{"compound": "orthorhombic SeOF2", "space_group": "Pca21, #29", "method": "GW (G0W0 from r2SCAN)", "calculated smallest direct gap [eV]": 7.021}